Q: What does DFT-PBEsol give for trigonal In2GaN3 in P3m1?
A: The density is 6.691 g/cm³, the mean distance to the nearest neighbour is 2.046 Å, the lattice constant a is 3.411 Å, the lattice constant c is 8.411 Å and the mean distance from the N site to its 4 nearest neighbours is 2.095 Å.

Q: What does DFT-PBE give for tetragonal AuBS2 in I-42d?
A: The density is 6.954 g/cm³, the mean distance to the nearest neighbour is 2.101 Å, the lattice constant a is 5.367 Å and the lattice constant c is 9.015 Å.

Q: What does DFT (LDA) give for rhombohedral magnesium tin nitride in R3m?
A: The density is 5.176 g/cm³, the mean distance to the nearest neighbour is 2.031 Å, the lattice constant a is 3.378 Å, the lattice constant c is 16.66 Å and the mean distance from the Mg site to its 4 nearest neighbours is 2.065 Å.

Q: What does DFT-PBEsol give for orthorhombic AuPAsI in Pmm2?
A: The density is 7.759 g/cm³, the mean distance to the nearest neighbour is 2.556 Å, the lattice constant a is 3.859 Å, the lattice constant b is 3.901 Å and the mean distance from the Au site to its 8 nearest neighbours is 3.100 Å.

Q: What does DFT-PBE give for cubic PdAg2Sn in Fm-3m?
A: The density is 9.938 g/cm³, the mean distance to the nearest neighbour is 2.881 Å, the lattice constant a is 6.654 Å and the mean distance from the Pd site to its 8 nearest neighbours is 2.881 Å.

Q: What does DFT-PBEsol give for trigonal TaSiGe2 in P3m1?
A: The density is 6.557 g/cm³, the mean distance to the nearest neighbour is 2.448 Å, the lattice constant a is 3.756 Å, the lattice constant c is 14.69 Å and the mean distance from the Ta site to its 4 nearest neighbours is 2.520 Å.

Q: What does DFT-PBEsol give for Mg2GeO2Se2 in Cm?
A: The density is 3.696 g/cm³, the mean distance to the nearest neighbour is 2.001 Å, the lattice constant a is 10.84 Å, the lattice constant b is 9.209 Å, the lattice constant c is 5.604 Å and the β of the conventional cell is 91.79 °.

Q: What does DFT-PBE give for monoclinic Ca2Mg4PBi3 in Cm?
A: The density is 4.899 g/cm³, the mean distance to the nearest neighbour is 2.858 Å, the lattice constant a is 17.08 Å, the lattice constant b is 4.654 Å, the lattice constant c is 8.057 Å and the β of the conventional cell is 117.8 °.